We ran r²SCAN on an O atom (bonded to 2 In and 1 Ga; 3.57 Å from the defect) at an O vacancy (charge +2; the missing O was bonded to 2 In and 1 Ga; nearest metals Ga at 2.1 Å, In at 2.4 Å, In at 2.4 Å, In at 3.5 Å and Ga at 3.7 Å) in amorphous 3:2:1 indium-gallium-zinc oxide (remark: not checked against measurements; a learned potential made the glass; without the cell's charged background, about 0.2 eV higher per unit of positive charge; with the core hole its sign may differ) and found that its initial-state O 1s binding-energy shift (relative to its element's mean in the defect-free film) is -0.55 eV and its initial-state O 1s binding-energy shift (relative to the same atom without the defect) is 0.37 eV.
When an O atom (bonded to 3 In and 1 Zn; 2.68 Å from the defect) at interstitial H (charge -1; as H on metal; nearest metals In at 1.8 Å, Ga at 1.9 Å, Zn at 2.5 Å, Zn at 3.2 Å and In at 3.3 Å) in amorphous 2:1:3 indium-gallium-zinc oxide is calculated with r²SCAN (remark: not checked against measurements; a learned potential made the glass; usually not the lowest form at this charge; includes a lasting rearrangement of the glass; without the cell's charged background, about 0.2 eV higher per unit of positive charge; with the core hole its sign may differ), the initial-state O 1s binding-energy shift (relative to its element's mean in the defect-free film) is 0.21 eV and the initial-state O 1s binding-energy shift (relative to the same atom without the defect) is -0.15 eV.
When an O atom (bonded to 2 In and 1 Zn; 3.10 Å from the defect) at an O vacancy (charge 0; the missing O was bonded to 1 In and 3 Zn; nearest metals Zn at 1.6 Å, Zn at 1.8 Å, Zn at 1.8 Å, In at 2.6 Å and Zn at 3.1 Å) in a-In-Zn-O (cation ratio In:Zn = 1:3) is calculated with r²SCAN (remark: not checked against measurements; a learned potential made the glass; with the core hole its sign may differ), the initial-state O 1s binding-energy shift (relative to its element's mean in the defect-free film) is -0.57 eV and the initial-state O 1s binding-energy shift (relative to the same atom without the defect) is 0.14 eV.
We ran r²SCAN on an O atom (bonded to 1 In, 1 Ga and 2 Zn; 3.67 Å from the defect) at an O vacancy with one H 3.1 Å away (charge -1; as H on metal; the missing O was bonded to 1 Ga and 2 Zn; the metals nearest to the vacant site are Zn at 1.6 Å, Ga at 1.6 Å, Zn at 2.2 Å, Zn at 2.6 Å and In at 3.3 Å) in amorphous 2:1:1 indium-gallium-zinc oxide (remark: not checked against measurements; a learned potential made the glass; the structure isn't a minimum in HSE06; it may ionize in a larger cell; metals trap two of the electrons, and in HSE06 such forms are almost never as stable as charge +1; without the cell's charged background, about 0.2 eV higher per unit of positive charge; with the core hole its sign may differ) and found that its initial-state O 1s binding-energy shift (relative to its element's mean in the defect-free film) is 0.04 eV and its initial-state O 1s binding-energy shift (relative to the same atom without the defect) is -0.40 eV.
We ran r²SCAN on an O atom (bonded to 3 In; 2.78 Å from the defect) at an O vacancy holding two H (charge +2; as one H on metal and a hydroxyl; the missing O was bonded to 4 In; nearest metals In at 2.1 Å, In at 2.3 Å, In at 2.5 Å, In at 2.6 Å and Ga at 3.3 Å) in amorphous In-Ga-Zn oxide (In:Ga:Zn = 4:1:1) (remark: not checked against measurements; a learned potential made the glass; without the cell's charged background, about 0.2 eV higher per unit of positive charge; with the core hole its sign may differ) and found that its initial-state O 1s binding-energy shift (relative to its element's mean in the defect-free film) is 0.04 eV and its initial-state O 1s binding-energy shift (relative to the same atom without the defect) is 0.25 eV.
We ran r²SCAN on an O atom (bonded to 2 In and 1 Ga; to 1 In, 1 Ga and 1 Zn without the defect; 2.58 Å from the defect) at an O vacancy with one H 2.2 Å away (charge -1; as H on metal; the missing O was bonded to 2 In and 1 Zn; the metals nearest to the vacant site are Zn at 1.7 Å, In at 2.0 Å, In at 2.4 Å, Zn at 2.9 Å and Ga at 3.5 Å) in amorphous 2:1:2 indium-gallium-zinc oxide (remark: not checked against measurements; a learned potential made the glass; metals trap two of the electrons, and in HSE06 such forms are almost never as stable as charge +1; without the cell's charged background, about 0.2 eV higher per unit of positive charge; with the core hole its sign may differ) and found that its initial-state O 1s binding-energy shift (relative to its element's mean in the defect-free film) is -0.15 eV and its initial-state O 1s binding-energy shift (relative to the same atom without the defect) is 0.24 eV.
We ran r²SCAN on an O atom (bonded to 2 In and 2 Ga; 3.00 Å from the defect) at an O vacancy (charge 0; the missing O was bonded to 3 In and 1 Ga; nearest metals In at 1.5 Å, Ga at 1.8 Å, In at 2.3 Å, In at 2.4 Å and Zn at 3.0 Å) in amorphous 3:1:2 indium-gallium-zinc oxide (remark: not checked against measurements; a learned potential made the glass; it may ionize in a larger cell; with the core hole its sign may differ) and found that its initial-state O 1s binding-energy shift (relative to its element's mean in the defect-free film) is 0.17 eV and its initial-state O 1s binding-energy shift (relative to the same atom without the defect) is 0.07 eV.
We ran r²SCAN on an O atom (bonded to 1 In and 2 Ga; 2.65 Å from the defect) at interstitial H (charge -1; as H on metal; nearest metals Ga at 1.8 Å, In at 1.9 Å, Ga at 2.8 Å, Ga at 3.0 Å and Zn at 3.2 Å) in amorphous 1:4:1 indium-gallium-zinc oxide (remark: not checked against measurements; a learned potential made the glass; usually not the lowest form at this charge; without the cell's charged background, about 0.2 eV higher per unit of positive charge; with the core hole its sign may differ) and found that its initial-state O 1s binding-energy shift (relative to its element's mean in the defect-free film) is 0.19 eV and its initial-state O 1s binding-energy shift (relative to the same atom without the defect) is -0.34 eV.
When an O atom (bonded to 3 In and 1 Zn; 3.28 Å from the defect) at two interstitial H from a split H2 (charge 0; as one H on metal and a hydroxyl; the metals nearest to either H are Zn at 1.8 Å, In at 2.0 Å, Zn at 2.5 Å, In at 2.6 Å and In at 2.6 Å) in a-In-Zn-O (cation ratio In:Zn = 2:1) is calculated with r²SCAN (remark: not checked against measurements; a learned potential made the glass; with the core hole its sign may differ), the initial-state O 1s binding-energy shift (relative to its element's mean in the defect-free film) is 0.16 eV and the initial-state O 1s binding-energy shift (relative to the same atom without the defect) is 0.20 eV.
When an O atom (bonded to 4 In; to 3 In without the defect; 2.77 Å from the defect) at an O vacancy with one H 2.3 Å away (charge -1; as H on metal; the missing O was bonded to 3 In; the metals nearest to the vacant site are In at 1.3 Å, In at 2.0 Å, In at 2.5 Å, In at 3.7 Å and In at 3.8 Å) in a-In-Ga-O (cation ratio In:Ga = 3:1) is calculated with r²SCAN (remark: not checked against measurements; a learned potential made the glass; the structure isn't a minimum in HSE06; it may ionize in a larger cell; metals trap two of the electrons, and in HSE06 such forms are almost never as stable as charge +1; without the cell's charged background, about 0.2 eV higher per unit of positive charge; with the core hole its sign may differ), the initial-state O 1s binding-energy shift (relative to its element's mean in the defect-free film) is 0.32 eV and the initial-state O 1s binding-energy shift (relative to the same atom without the defect) is 0.36 eV.
When an O atom (bonded to 1 In, 1 Ga and 2 Zn; 3.15 Å from the defect) at an O vacancy with one H 3.4 Å away (charge -1; as H on metal; the missing O was bonded to 2 In, 1 Ga and 1 Zn; the metals nearest to the vacant site are In at 1.9 Å, In at 1.9 Å, In at 2.5 Å, Zn at 2.5 Å and Ga at 3.3 Å) in amorphous 3:1:1 indium-gallium-zinc oxide is calculated with r²SCAN (remark: not checked against measurements; a learned potential made the glass; metals trap two of the electrons, and in HSE06 such forms are almost never as stable as charge +1; without the cell's charged background, about 0.2 eV higher per unit of positive charge; with the core hole its sign may differ), the initial-state O 1s binding-energy shift (relative to its element's mean in the defect-free film) is 0.11 eV and the initial-state O 1s binding-energy shift (relative to the same atom without the defect) is 0.06 eV.
We ran r²SCAN on an O atom (bonded to 3 In and 1 Zn; 3.98 Å from the defect) at an O vacancy holding two H (charge 0; as two H on metals; the missing O was bonded to 4 Zn; nearest metals Zn at 1.9 Å, Zn at 1.9 Å, Zn at 1.9 Å, Zn at 2.2 Å and Ga at 3.5 Å) in amorphous 5:1:6 indium-gallium-zinc oxide (remark: not checked against measurements; a learned potential made the glass; with the core hole its sign may differ) and found that its initial-state O 1s binding-energy shift (relative to its element's mean in the defect-free film) is -0.48 eV and its initial-state O 1s binding-energy shift (relative to the same atom without the defect) is -0.10 eV.